{"formula": "3C-SiC", "sg": "F-43m", "case": "phosphorus–vacancy defect pair (P_Si–V_Si), 3C polytype, charge 0, spin 3/2, about Cs symmetry, nucleus: C with 3 Si at 1.84 Å, with the most spin", "xc": "DD-PBE0 on HSE06 geometries", "isotropic ¹³C hyperfine coupling a [MHz]": 38.4, "axial ¹³C hyperfine coupling b (A∥ = a + 2b) [MHz]": 19.1, "net spin on the atom (in its Voronoi cell) [electrons]": 0.664}
{"formula": "cubic C", "sg": "Fd-3m", "case": "aluminum–aluminum defect pair (Al_C–Al_C), charge +1, spin 1/2, about Cs symmetry, nucleus: C with 3 C at 1.49 to 1.63 Å and 2 Al at 1.79 to 2.26 Å, 4.17 Å from the atom with the most spin", "xc": "DD-PBE0 on HSE06 geometries", "isotropic ¹³C hyperfine coupling a [MHz]": 8.64, "axial ¹³C hyperfine coupling b (A∥ = a + 2b) [MHz]": 4.51, "net spin on the atom (in its Voronoi cell) [electrons]": 0.034}